Task: estimate the r²SCAN+rVV10 result for a rhombohedral Ba3Nb2O8(01-15)/hexagonal MoSe2(0001) junction, coincidence cell 2.
Answer: work of separation W_sep 0.379 J/m2, shortest film–substrate distance 2.94 Å and potential step due to the interface dipole -0.152 eV

Q: What does r²SCAN+rVV10 give for a TiSi2(010) [Fddd]/cubic RuAl(110) junction?
A: The work of separation W_sep is 4.19 J/m2, the shortest film–substrate distance is 2.26 Å and the contact potential Vc is -0.264 eV.

Q: What does r²SCAN+rVV10 give for a trigonal Sm2O2S(01-11)/orthorhombic SrNb6O16(010) junction?
A: The work of separation W_sep is 1.36 J/m2, the shortest film–substrate distance is 1.97 Å and the potential step due to the interface dipole is -0.930 eV.

Task: estimate the r²SCAN+rVV10 result for a t-ZrO2(001)/cubic AgBr(100) junction.
Answer: work of separation W_sep 0.454 J/m2, shortest film–substrate distance 2.42 Å and potential step due to the interface dipole -0.272 eV

Q: What does r²SCAN+rVV10 give for a trigonal PtSe2(0001)/cubic CaTe(100) junction (remark: this method failed a lab check: work of separation)?
A: The work of separation W_sep is 0.339 J/m2.

Task: estimate the r²SCAN+rVV10 result for Cmcm MgTi2O5(110) on R-3c Al2O3(01-12).
Answer: work of separation W_sep 1.70 J/m2, shortest film–substrate distance 1.84 Å and potential step due to the interface dipole -0.595 eV

Task: estimate the r²SCAN+rVV10 result for a tetragonal InGaSb2(100) [zincblende (110)]/rhombohedral MgPSe3(0001) junction.
Answer: work of separation W_sep 0.194 J/m2, shortest film–substrate distance 3.69 Å and potential step due to the interface dipole 0.0693 eV

Task: estimate the r²SCAN+rVV10 result for a monoclinic MoTe2(001)/tetragonal YB4(100) junction.
Answer: work of separation W_sep 0.859 J/m2, shortest film–substrate distance 2.31 Å and contact potential Vc 0.983 eV

Task: estimate the r²SCAN+rVV10 result for Ni(111) on La2SiO5(−101) (X1 oxyorthosilicate structure) (remark: this method failed a lab check: a work of adhesion's change between two substrates).
Answer: work of separation W_sep 1.18 J/m2, work of adhesion (capped at twice the metal surface energy) 1.18 J/m2 and contact angle θ 122 deg

Q: What does r²SCAN+rVV10 give for a body-centered cubic Nb(110)/monoclinic Ag2ZnSiO4(010) junction (remark: this method failed a lab check: work of separation)?
A: The work of separation W_sep is 3.03 J/m2.

Task: estimate the r²SCAN+rVV10 result for I41/amd Sn(110) on I4/mcm Cr5B3(101).
Answer: work of separation W_sep 2.74 J/m2, shortest film–substrate distance 2.39 Å and contact potential Vc 0.0209 eV

Task: estimate the r²SCAN+rVV10 result for an orthorhombic Zr3AlN(001)/rhombohedral Bi2Te2Se(0001) junction (remark: this method failed a lab check: work of separation).
Answer: work of separation W_sep 1.71 J/m2

Task: estimate the r²SCAN+rVV10 result for a NiAl(110)/W-terminated tungsten carbide-structured WC(0001) stack.
Answer: work of separation W_sep 4.27 J/m2, work of adhesion (capped at twice the metal surface energy) 4.00 J/m2, contact angle θ 0 deg and equilibrium interface separation deq 2.23 Å

Q: What does r²SCAN+rVV10 give for Pm-3m Sr3SnO(110) on P21/c As2Se3(010) (remark: this method failed a lab check: work of separation)?
A: The work of separation W_sep is 1.37 J/m2.

Q: What does r²SCAN+rVV10 give for an orthorhombic Ca2SiO4(010)/rhombohedral RbTbSe2(10-14) junction, coincidence cell 2?
A: The work of separation W_sep is 0.916 J/m2, the shortest film–substrate distance is 2.17 Å and the potential step due to the interface dipole is -0.893 eV.

Task: estimate the r²SCAN+rVV10 result for a body-centered cubic Na(110)/monoclinic Pb2O3(10-1) junction (remark: this method failed a lab check: work of separation).
Answer: work of separation W_sep 2.09 J/m2

Q: What does r²SCAN+rVV10 give for a monoclinic Gd3BiO3(20-1)/grossite CaAl4O7(110) junction?
A: The work of separation W_sep is 1.64 J/m2, the shortest film–substrate distance is 2.26 Å and the potential step due to the interface dipole is 1.48 eV.

Task: estimate the r²SCAN+rVV10 result for a cubic LaN(100)/rhombohedral Al2O3(11-23) junction.
Answer: work of separation W_sep 2.20 J/m2, shortest film–substrate distance 1.82 Å and potential step due to the interface dipole -0.721 eV

Q: What does r²SCAN+rVV10 give for a face-centered cubic Pt(100)/cubic PbS(100) junction (remark: this method failed a lab check: work of separation)?
A: The work of separation W_sep is 2.03 J/m2.

Q: What does r²SCAN+rVV10 give for C2/m BaBiO3(10-1) on F-43m TiPtGe(110)?
A: The work of separation W_sep is 3.41 J/m2, the shortest film–substrate distance is 1.84 Å and the potential step due to the interface dipole is 0.351 eV.

Q: What does r²SCAN+rVV10 give for a 3C-Ag(110)/zircon-type CaCrO4(101) junction, coincidence cell 4 (remark: this method failed a lab check: work of separation)?
A: The work of separation W_sep is 0.657 J/m2.

Q: What does r²SCAN+rVV10 give for a bct In(101)/rhombohedral PtTe(0001) junction?
A: The work of separation W_sep is 0.671 J/m2, the shortest film–substrate distance is 3.17 Å and the contact potential Vc is -0.810 eV.

Q: What does r²SCAN+rVV10 give for a CuZn(110)/orthorhombic perovskite-structured SrHfO3(001) stack (remark: this method failed a lab check: a work of adhesion's change between two substrates)?
A: The work of separation W_sep is 1.12 J/m2, the work of adhesion (capped at twice the metal surface energy) is 1.12 J/m2 and the contact angle θ is 108 deg.

Q: What does r²SCAN+rVV10 give for a tetragonal Mo5Si3(110)/hexagonal BN(0001) junction (remark: this method failed a lab check: work of separation)?
A: The work of separation W_sep is 0.429 J/m2.

Q: What does r²SCAN+rVV10 give for an orthorhombic TaVO5(010)/orthorhombic Cu2ZnSiS4(010) junction?
A: The work of separation W_sep is 0.440 J/m2, the shortest film–substrate distance is 1.70 Å and the potential step due to the interface dipole is 1.00 eV.

Task: estimate the r²SCAN+rVV10 result for Fm-3m Al(110) on Fm-3m YB12(110).
Answer: work of separation W_sep 2.46 J/m2, shortest film–substrate distance 2.09 Å and contact potential Vc 0.654 eV

Task: estimate the r²SCAN+rVV10 result for a tetragonal Ba3In2O6(001)/monoclinic Ga2O3(100) junction.
Answer: work of separation W_sep 0.876 J/m2, shortest film–substrate distance 1.98 Å and potential step due to the interface dipole -1.73 eV

Q: What does r²SCAN+rVV10 give for a cubic LaSe(100)/tetragonal BaSe3(100) junction (remark: this method failed a lab check: work of separation)?
A: The work of separation W_sep is 2.05 J/m2.

Task: estimate the r²SCAN+rVV10 result for a hexagonal TaSi2(10-10)/monoclinic Bi2In4S9(001) junction (remark: this method failed a lab check: work of separation).
Answer: work of separation W_sep 1.81 J/m2

Q: What does r²SCAN+rVV10 give for a cubic GaP(110)/monoclinic Nb2O5(100) junction?
A: The work of separation W_sep is 0.407 J/m2, the shortest film–substrate distance is 1.67 Å and the potential step due to the interface dipole is -0.556 eV.

Q: What does r²SCAN+rVV10 give for Pa-3 FeS2(100) on Pm-3m PbTiO3(100)?
A: The work of separation W_sep is 0.905 J/m2, the shortest film–substrate distance is 2.60 Å and the potential step due to the interface dipole is -0.522 eV.

Task: estimate the r²SCAN+rVV10 result for P-4m2 HgCdTe2(100) [zincblende (110)] on I4/mmm Ba2ZnN2(110), fit 3.
Answer: work of separation W_sep 0.668 J/m2, shortest film–substrate distance 2.27 Å and potential step due to the interface dipole 1.88 eV